First-principles data

| Compound | Space group | Case | Theory | Remark | Result |
|---|---|---|---|---|---|
| cesium tetrabromopalladate | P4/mmm, tetragonal | H_i | the study of a defect (r²SCAN+rVV10, against HSE06's band edges) | - | defect's formation energy in mid-gap, under the growth that favours it 1.58 eV |
| SiC: 4H-SiC with 2 C and 1 O added, and 1 Si removed, in charge state −1, structure c3d0d8 | - | - | r²SCAN | - | energy from the start -0.46 eV |
| ScMg2 | P6_3/mmc, hexagonal | - | r²SCAN | - | volume 24 Å³/atom |
| LiAlS2 | P3m1 | (11-20) surface | r²SCAN+rVV10 | - | surface energy 0.4 J/m2 |
| Cu8Sn2S9 | P1, triclinic | - | r²SCAN | - | energy above competing phases 28 meV/atom |
| Be-doped GaSb (10^18.4 cm⁻³) grown at 450 °C with an anion share of 0.7 | - | - | r²SCAN | in holes, at the solubility limit | log10 of the doping limit per cm³ 20.31 |
| TbTaC2(10-14) | R-3m, rhombohedral | - | RPBE | - | adsorption energy of H by RPBE -0.78 eV |
| La2BiBr2 | R-3m, rhombohedral | - | vdW-DF3-opt2 | - | net moment 0.0 μB/atom |
| K2NiF4-type Eu2TiO4 | - | - | a learned potential, on slabs that it relaxed and DFT didn't | - | mean surface energy of the equilibrium shape, from slabs that a learned potential relaxed and DFT didn't 1.08 J/m²; share of the equilibrium shape on its main form of face, from slabs that a learned potential relaxed and DFT didn't 37 %; flatness of the equilibrium shape, from slabs that a learned potential relaxed and DFT didn't 1.24; elongation of the equilibrium shape, from slabs that a learned potential relaxed and DFT didn't 1; sphericity of the equilibrium shape, from slabs that a learned potential relaxed and DFT didn't 0.89 |
| HgZn2F6 | Pnma, orthorhombic | - | r²SCAN+rVV10 | - | volume 12 Å³/atom |
| Ba2ZnSb2 | Ibam | - | r²SCAN | - | energy of formation -1.1 eV/atom |
| GaAs with 50% GaSb, doped with 10^17.5 cm⁻³ Zn, grown at 550 °C with anion share 0.3 | - | - | HSE (33% exact exchange) defect energies with PBEsol corrections in mass action | - | log10 of the holes per cm³ 17.45 |